DFT results

| crystal | system | functional | remark | result |
|---|---|---|---|---|
| Al vacancy near the interface of pseudomorphic Al0.25Ga0.75N on GaN(0001) | 1.6 Å deep on the Al0.25Ga0.75N side of interface 1 with Ga-polar (0001) GaN, 4 N neighbours | HSE06 | one site in one model; the defect moves or rebonds away from this site; this method missed its lab check; includes rebonding | ε_vert(+4→+3) − E_VBM(GaN) 0.78 eV; relaxation energy after the vertical transition from charge +4 to +3 0.75 eV; ΔQ (+4/+3) 15.3 amu^½ Å |
| near-interface N vacancy in SiO2/GaN(1-100) | at a depth of 0.5 Å in the GaN from interface 1, with 3 Ga + 1 Si as nearest neighbors | HSE06 | one site in one model; includes a wider rearrangement of the stack; the carrier is trapped on other atoms nearby; this method missed its lab check; includes rebonding | ε_vert(0→+1) − E_VBM(GaN) 1.76 eV; relaxation energy after the vertical transition from charge 0 to +1 1.17 eV; ΔQ (+1/0) 4.4 amu^½ Å |
| V_Ga near the interface of pseudomorphic Al0.5Ga0.5N on GaN(0001) | 4.2 Å deep in GaN from interface 2, the N-polar (000-1) face of GaN in contact with Al0.5Ga0.5N, 4-fold N coordinated | HSE06 | one site in one model; the defect moves or rebonds away from this site; this method missed its lab check | ε_vert(+4→+3) − E_VBM(GaN) 1.23 eV; relaxation energy after the vertical transition from charge +4 to +3 1.06 eV; ε_vert(+3→+4) − E_VBM(GaN) -0.72 eV; relaxation energy after the vertical transition from charge +3 to +4 0.89 eV; ΔQ (+4/+3) 2.0 amu^½ Å |
| interstitial O near the HfO2/GaN(0001) interface | 1.0 Å into the amorphous HfO2 from interface 1, the Ga face, (0001), of GaN against HfO2, bonded to 2 Ga + 1 N at charge +2, bonded to 1 Ga + 2 Hf at charge -2 | HSE06 | one site in one model; a metastable level; the defect moves or rebonds away from this site; its depth differs with its charge; this method missed its lab check; includes rebonding | ε_vert(+1→0) − E_VBM(GaN) 2.29 eV; relaxation energy after the vertical transition from charge +1 to 0 1.82 eV; ΔQ (+1/0) 19.8 amu^½ Å |